Simulation summary

crystal, case, functional, remark, result
reaction (Cp)* → CHCHCHCHCH* on Si-terminated NiSi2(111), -, r2SCAN+rVV10//rev-vdW-DF2, not checked against measurements, reaction energy (each species adsorbed separately) 0.29 eV
non-crystalline Al2O3 with 7.2 surface OH groups per square nanometer, "reaction O-H* + BCl3 → O-BCl2* + HCl, A = 1.11 nm² per cell", optB88-vdW//r2SCAN+rVV10, not checked against measurements; one patch of a glass that a learned potential made; other bonds change too; the slab has a lower form, reaction energy (from the separated reactants to the adsorbed products) -1.66 eV; reaction energy (from the separated reactants to the separated products) -1.11 eV; desorption energy of the gaseous product 0.55 eV
dissociation of adsorbed CHC(O)O into adsorbed CHCO and O on Cu(111), -, r2SCAN+rVV10//rev-vdW-DF2, not checked against measurements, reaction energy (each species adsorbed separately) -0.01 eV
dissociation of adsorbed BH2 into adsorbed BH and H on Ir(211), -, rev-vdW-DF2, not checked against measurements, reaction energy (each species adsorbed separately) -0.86 eV
decomposition of surface-bound CH3OH to surface-bound CH3 and OH on silicon-terminated TaSi2(10-12), -, optB88-vdW//rev-vdW-DF2, not checked against measurements, reaction energy (each species adsorbed separately) -1.65 eV
"reaction CH3N(C)CH2(a) → CH2N(C)CH2(a) + H(a) on δ-Ni2Si(100), Ni termination, b < a < c axis convention", -, rev-vdW-DF2, not checked against measurements, reaction energy (each species adsorbed separately) 0.35 eV
clean (100)-oriented TiN surface, "reaction [C2H5O]* + Mo(PhEt)2 → [C2H5O]Mo(PhEt)* + PhEt (Mo(PhEt)2 = bis(ethylbenzene)molybdenum) at a full inhibitor layer of ethanol (bound by EtOH → C2H5O* + ½ H2; 6.7 per nm²), less one molecule per cell,, A = 1.78 nm² per cell", r2SCAN+rVV10, not checked against measurements; the separated products may be too high, reaction energy (from the separated reactants to the separated products) 1.41 eV
pristine W(110), "reaction HfCl4 → HfCl3* + Cl* at a full inhibitor layer of 1,3-dimethylimidazol-2-ylidene (bound by IMe → C5H7N2* + ½ H2; 3.4 per nm²), A = 1.48 nm² per cell", r2SCAN+rVV10, "not checked against measurements; the inhibitors move aside, over an unknown barrier", reaction energy (from the separated reactants to the adsorbed products) -0.59 eV
reaction Ir(cyclo[C(CHCH3)CHCHCHCH])(cod)* → Ir(cod)* + cyclo[C(CHCH3)CHCHCHCH]* on Si-terminated IrSi(011) (axes b < a < c), "cod: 1,5-cyclooctadiene", r2SCAN+rVV10//rev-vdW-DF2, this method puts whole depositions too far uphill, reaction energy (each species adsorbed separately) -1.15 eV
I* + NH3* → HI* + NH2* on Al-terminated θ-CuAl2(001), -, r2SCAN+rVV10//rev-vdW-DF2, not checked against measurements, reaction energy (each species adsorbed separately) 1.09 eV
Ru(c-C(CH2CH2)CHCHCHCHCH)(CH2CHCHCH2)* → Ru(CH2CHCHCH2)* + c-C(CH2CH2)CHCHCHCHCH* on Ru(10-15), -, rev-vdW-DF2, this method puts whole depositions too far uphill; a bond is so stretched that an adsorbate may be little more than its pieces, reaction energy (each species adsorbed separately) -0.57 eV
reaction MoCpN(CO)2* → MoCpN(CO)* + CO* on Mo(110), -, r2SCAN+rVV10//rev-vdW-DF2, this method puts whole depositions too far uphill, reaction energy (each species adsorbed separately) 0.51 eV
"CH3NH2(ads) → CH3NH(ads) + H(ads) on C54-TiSi2(131) (Si/Ti termination, a < b < c)", -, optB88-vdW//rev-vdW-DF2, not checked against measurements, reaction energy (each species adsorbed separately) 0.10 eV
reaction Sc(acac)2* + H* → Sc(acac)* + Hacac* on Al/Sc-terminated Al3Sc(111), "Hacac: acetylacetone (enol), acac: acetylacetonate", r2SCAN+rVV10//rev-vdW-DF2, this method puts whole depositions too far uphill, reaction energy (each species adsorbed separately) 1.89 eV
otherwise H-covered Si(111), "reaction Br* + H* → HBr(g) (recombinative desorption) at two neighbouring top atoms (Ge-Br and Ge-H), 1.15 nm² cell", rev-vdW-DF2//r2SCAN+rVV10, not checked against measurements, "reaction energy (to the separated products) 2.58 eV; reaction energy (to the adsorbed products, before desorption) 2.27 eV; desorption energy of the gaseous product 0.32 eV"
reaction cyclo[C(CH2CH3)(Si)CHCHCHCH]* → (EtCp)* + Si* on Ni/Si-terminated NiSi(010) (axes b < a < c), -, r2SCAN+rVV10//rev-vdW-DF2, not checked against measurements, reaction energy (each species adsorbed separately) -0.53 eV
CH3I* → CH3* + I* step on ruthenium/silicon-terminated CsCl-type RuSi(110), -, RPBE//rev-vdW-DF2, not checked against measurements, reaction energy (each species adsorbed separately) -0.64 eV
hydrogenated amorphous SiCN with 39 atomic percent hydrogen (simulated as Si36N22C28H54), "reaction Si-N + HBr → Si-Br + H-N of one molecule with one Si-N bond, at a representative 1.76 Å Si–N bond, attacked Si coordinated by 1 H, 1 N and 2 C, leaving N by 3 Si at 106° and 117° to the bond", r2SCAN on r2SCAN+rVV10 geometries, the same calculation in r2SCAN+rVV10 missed its lab check on reaction energies; the glass is a bond-switching model, "reaction energy (from the free gas and the empty glass, negative if favourable) -0.67 eV"
decomposition of surface-bound CHOH to surface-bound CH and OH on silicon-terminated Mo5Si3(110), -, RPBE//rev-vdW-DF2, not checked against measurements, reaction energy (each species adsorbed separately) -1.49 eV
α-cristobalite SiO2(101) with 4.9 single silanols per nm², "reaction O-SiPh(OMe)2* + H → O-SiPh(OMe)* + MeOH (ligand's removal by a hydrogen atom; following O-H* + SiPh(OMe)3 → O-SiPh(OMe)2* + MeOH; the grafted Si is bonded to one O of the surface), 1.63 nm² cell", rev-vdW-DF2//r2SCAN+rVV10, not checked against measurements, reaction energy (from the separated reactants to the separated products) 0.80 eV
Co(CH2CHCH2)(CO)2* fragmentation step giving Co(CO)2* + CH2CHCH2* on an Co(0001) slab, -, optB88-vdW//rev-vdW-DF2, this method puts whole depositions too far uphill, reaction energy (each species adsorbed separately) -0.11 eV
CH2OH_ads → HCHO_ads + H_ads on aluminum-terminated Al3Ti(110), -, optB88-vdW//rev-vdW-DF2, not checked against measurements, reaction energy (each species adsorbed separately) -0.46 eV
Si2N2O glass, "reaction Si-O + HBr → Si-Br + H-O of one molecule with one Si-O bond, breaking one 1.63 Å bond picked so that both TS and product lie low in energy, where the target Si bonds to 3 O and 1 N and the outgoing O has 2 bonds to Si meeting at 120°", r2SCAN+rVV10, this method missed its lab check on reaction energies; a learned potential made the glass; the attacked bond doesn't fully break, "reaction energy (from the free gas and the empty glass, negative if favourable) -0.16 eV"
the reaction MoO(OH)* → MoO2* + H* on Si-terminated tetragonal MoSi2(112), -, r2SCAN+rVV10//rev-vdW-DF2, this method puts whole depositions too far uphill, reaction energy (each species adsorbed separately) -0.79 eV
otherwise H-covered (11-20) surface of 4H-SiC, "reaction SiH2(g) → SiH2* (addition to dangling bonds; the Si atom bridges the two sites) at two bonded surface atoms (bare Si and bare C), A = 1.07 nm² per surface cell", rev-vdW-DF2//r2SCAN+rVV10, not checked against measurements; a structure isn't fully relaxed, reaction energy (from the separated reactants to the product) -3.19 eV
*AlCl2F → *AlCl2 + *F on the Al/Ni-terminated NiAl(110) facet, -, r2SCAN+rVV10//rev-vdW-DF2, this method puts whole depositions too far uphill, reaction energy (each species adsorbed separately) 0.73 eV
OH-terminated a-MoO3 (4.1 OH/nm²) as a model for molybdenum native oxide, "reaction O-H* + Hf(NMe2)4 → O-Hf(NMe2)3* + HNMe2 (Hf(NMe2)4 = tetrakis(dimethylamido)hafnium) at a full inhibitor layer of butanethiol (bound by BuSH + OH* → C4H9S* + H2O; 4.1 per nm²), less one molecule per cell,, A = 1.46 nm² per cell", r2SCAN+rVV10, not checked against measurements; one patch of a glass that a learned potential made, reaction energy (from the separated reactants to the adsorbed products) -2.46 eV; reaction energy (from the separated reactants to the separated products) -1.23 eV
elementary step O2* → 2 O* on IrAl(110) with mixed Al/Ir termination, -, RPBE//rev-vdW-DF2, not checked against measurements, reaction energy (each species adsorbed separately) -4.04 eV
a-Si:H with C_H = 10 at.% (simulation cell: H12Si108), "reaction Si-H + H2O → Si-OH + H2 of one molecule with one Si-H bond, 3-bond average, typical sites", PBE0-D3(BJ) on r2SCAN+rVV10 geometries, the same calculation in r2SCAN+rVV10 missed its lab check on reaction energies; a learned potential made the glass; some cells of the glass have a lower form, "reaction energy (from the free gas and the empty glass, with the by-product removed to the gas, negative if favourable) -0.44 eV"
non-crystalline HfO2 with 6.7 surface OH groups per square nanometer, "reaction O-H* + HfCl4 → O-HfCl3* + HCl at a full inhibitor layer of benzenethiol (bound by PhSH + OH* → C6H5S* + H2O; 4.2 per nm²), A = 1.19 nm² per cell", rev-vdW-DF2//r2SCAN+rVV10, not checked against measurements; one patch of a glass that a learned potential made; other bonds change too, reaction energy (from the separated reactants to the separated products) 0.69 eV
Si(100)-(2×1) surface with every surface dimer terminated by one F per atom, "etch step (*Ge)2SiF2 → the surface without it + SiF2(g) (SiF2 leaving; once the site has reacted with 1 F2; Ge in place of two of the site's Si neighbours), surface area of 1.18 nm² per cell", r2SCAN+rVV10, not checked against measurements, "reaction energy (to the adsorbed products, before desorption) 2.43 eV"
"transfer of CH2CHCH2 from adsorbed Rh(CH2CHCH2) to the Rh(211) surface, leaving a Rh adatom", -, r2SCAN+rVV10//rev-vdW-DF2, this method puts whole depositions too far uphill; the slab's lower magnetic state isn't used, reaction energy (each species adsorbed separately) -0.11 eV